First-principles data

shorted PbTiO3 FeCAP (P4mm phase, (001) orientation) with SrO-terminated SrRuO3(001) on both sides, 17 cation planes thick, ending in TiO2, cubic perovskite SrRuO3 strained to fit the film, abrupt single-domain model, with Zr in place of all the outermost cations at its top interface, polarized away from the top interface / RPBE on r2SCAN+rVV10 geometries (remark: not checked against measurements; sensitive to spin; carriers spilled into the film in r2SCAN+rVV10, so barriers and fields reflect a pinned band edge, not the interface; sensitive to spin in the reference capacitor; carriers spilled into the film in r2SCAN+rVV10, so barriers and fields reflect a pinned band edge, not the interface in the reference capacitor) / change in the top electron barrier on going from the stoichiometric to the off-stoichiometric interface -0.41 eV
a shorted capacitor of polar (Pca21) Hf0.5Zr0.5O2 (111) between Ru(0001) electrodes, 6 cation planes thick, ordered alloy, hcp Ru strained to fit the film, abrupt single-domain model, polarization counted from cubic fluorite, with 1/2 O removed and 1/2 F added for each outermost cation at its top interface, polarized toward the top interface / RPBE on r2SCAN+rVV10 geometries (remark: not checked against measurements) / change in the top electron barrier on going from the stoichiometric to the off-stoichiometric interface -0.13 eV
ferroelectric o-phase (Pca21) Hf0.5Zr0.5O2 (001) layer between two grounded Mo (110) contacts, 8 cation planes thick, ordered alloy, bcc Mo strained to fit the film, abrupt single-domain model, polarization counted from cubic fluorite, with Nb in place of all the outermost cations and 1/2 O added for each outermost cation at its top interface, polarized toward the top interface / PBEsol on r2SCAN+rVV10 geometries (remark: not checked against measurements) / change in the top electron barrier on going from the stoichiometric to the off-stoichiometric interface 0.22 eV
T-phase (P4mm) PbTiO3 (001) layer between two grounded Pt (001) contacts, 17 cation planes thick, ending in TiO2, fcc Pt strained to fit the film, abrupt single-domain model, with Nb in place of all the outermost cations at its top interface, polarized toward the top interface / r2SCAN+rVV10 (remark: not checked against measurements) / change in the top electron barrier on going from the stoichiometric to the off-stoichiometric interface 0.44 eV